DFT results

compound; method; remark; result
amorphous As29Si12Se36S23; r²SCAN+rVV10; a learned potential made the glass; "mass density ρ_m 3.452 g cm⁻³; tensile modulus 13.6 GPa; average number of nearest neighbors per atom 2.53; mean bond distance 2.324 Å; formation energy -0.218 eV per atom"
amorphous Ge0.24Sb0.12Se0.64; r²SCAN+D3; a learned potential made the glass; formation energy -0.191 eV per atom
amorphous As27Ge18Sb10S36.5Se8.6; a learned potential; -; "ρ_mass 3.834 g cm⁻³; atomic density (N) 36.12 atoms/nm³; average number of nearest neighbors per atom 2.75"
amorphous In73Sn16Zn11 oxide; r²SCAN with HSE06's shift; a learned potential made the glass; RI at 633 nm 2.146